HSE06 run on Sc₄FeCo₃ (space group I4/mmm, tetragonal), (100) face, 8.7 Å film finished: electronic DOS in a window of about ±0.2 eV centered on the Fermi energy = 0.302 states/eV per atom, maximum site-projected spin moment = 2.732 Bohr magnetons
r²SCAN+rVV10 run on Cr3Ge (space group Pm-3n), Mn substituting for Ge, 1 in 8 (remark: doubtful) finished: net spin magnetic moment per cell = 2.66 Bohr magnetons
mTASK run on As2OS2 (space group P1) finished: calculated largest gap near EF = 1.967 eV, calculated HOMO-LUMO gap = 1.967 eV
MACE-MPA-0 (machine-learned potential) run on scheelite-type zirconium orthosilicate, Ti_Zr center, 1 in 4 finished: ΔE_sub = 2.29 eV
vdW-DF2 run on NiRe2O8 (space group P-3m1), sheet, 1 layer (remark: doubtful: it includes the strain energy of another functional's geometry) finished: enthalpy of formation = -1.69 eV atom⁻¹
r2SCAN run on YPtP (space group P6̄m2, hexagonal) finished: unit-cell parameter a = 4.100 angstrom, unit-cell parameter c = 3.922 angstrom
r²SCAN+rVV10 run on Pt₈Ag (space group P3̄1m, trigonal), (0001) face, 13.6 Å film (remark: doubtful: it includes the strain energy of another functional's geometry) finished: surface energy per unit area = 1.92 J m⁻²
SevenNet-0+D3(BJ) (machine-learned potential) run on Al₆BP₇ (space group R3m, rhombohedral), As_P center (site 4 of 7), 1 in 21 finished: ΔE_sub = 0.44 eV
MACE-MPA-0 (machine-learned potential) run on MgSbTe₂Br (space group C2/m, monoclinic) finished: volume = 33.8 A^3/atom
EAM (force field) run on Ti₂Pt₂CoCu₃ (space group Pm, monoclinic) finished: volume = 13.5 A^3/atom
HSE06 run on MgZn₂WN₄ (space group I4̄2m, tetragonal), (100) face, 4.7 Å film finished: calculated Eg = 1.10 eV
BLYP run on BaLa5Sb6 (space group C2/m), (010) surface, 20.8 Å film (remark: doubtful: it includes the strain energy of another functional's geometry) finished: surface energy per unit area = 0.72 J m⁻²
HSE06 run on Hf₄RhPd (space group Cmmm, orthorhombic), (100) face, 6.9 Å film finished: calculated Eg = 0.00 eV
r2SCAN run on Co₂AgCu (space group R3̄m, rhombohedral), (112̄0) face, 7.7 Å film finished: mean distance to the closest neighbouring atom = 2.443 angstrom, slab thickness between the outermost nuclei = 7.284 angstrom, shortest nearest-neighbor distance = 2.330 angstrom
HSE06 run on R-niobia (space group C2/m, monoclinic), (010) face, 3.8 Å film finished: mean distance to the closest neighbouring atom = 1.819 angstrom, slab thickness between the outermost nuclei = 2.153 angstrom, shortest nearest-neighbor distance = 1.805 angstrom
optPBE-vdW run on MnFe₄PtNi₂ (space group Cm, monoclinic) (remark: doubtful: it includes the strain energy of another functional's geometry) finished: enthalpy of formation = 0.02 eV atom⁻¹